With HSE06, we obtain for rhombohedral Sr6CaSn(BO3)6 (space group R-3) a theoretical minimum direct band gap of 5.95 eV.